DFT results

Calculations on diamond (100) surface, initially bare with (2×1) symmetric dimers, with 2.0 × 10¹⁴ F atoms/cm² adsorbed (surface area of 1.01 nm² per cell) with r²SCAN+rVV10 (remark: r2SCAN+rVV10's magnetism here may be an artefact) yield a number of broken back bonds in the cell of 0.0.
Calculations on AlN(10-10), with one OH on each top Al and one H on each top N, after adsorbing 4.3 HCl per nm² (surface area of 0.93 nm² per cell) with r²SCAN+rVV10 (remark: a rebuilt layer, which a real surface needn't reach; the starting surface has a lower form) yield a number of broken back bonds in the cell of 9.